Computed values

Formula, Symmetry, Method, Result
Fe3Ir intermetallic, Immm, r2SCAN, absolute local spin moment on Fe including SOC 3.00 μ_B; absolute local spin moment on Ir including SOC 0.80 μ_B; total m_s (with SOC) 9.44 μB per formula unit
copper manganese neptunium sulfide (CuMnNpS4), Imma, r2SCAN, absolute local spin moment on Mn including SOC 3.89 μ_B; absolute local spin moment on Np including SOC 2.77 μ_B; total m_s (with SOC) 6.88 μB per formula unit
La4FeAu intermetallic, C2/c, r2SCAN, absolute local spin moment on La including SOC 0.18 μ_B; absolute local spin moment on Fe including SOC 2.32 μ_B; total m_s (with SOC) 0.60 μB per formula unit
Hg3PaS2Cl6, C2/m, r2SCAN+rVV10, absolute local spin moment on Pa including SOC 0.73 μ_B; total m_s (with SOC) 0.83 μB per formula unit